We ran RPBE on atomic H adsorbed on clean Ru(10-10) (areal density of adsorbates: 1.09 nm⁻²) (remark: the same calculation in r2SCAN+rVV10 missed its lab check) and found that its adsorption energy, defined as E(adsorbate/surface) − E(surface) − E(free adsorbate) is -2.71 eV and its energy of adsorption from half an isolated H2 molecule is -0.42 eV. When HfO2 (Pca2₁) doped with C at 3.12% of the cation sublattice (stress-free, one Hf31CO64 SQS, homogeneous ferroelectric reversal along the tetragonal-mediated path) is calculated with r²SCAN (remark: not checked against measurements; the tetragonal structure is distorted), the polarization switching barrier is 104.1 meV per formula unit, the energy difference between the reversed and initial states at fixed dopant positions is 0.0 meV per formula unit and the P_s = ΔP/2 along the c axis is 50.1 μC cm⁻².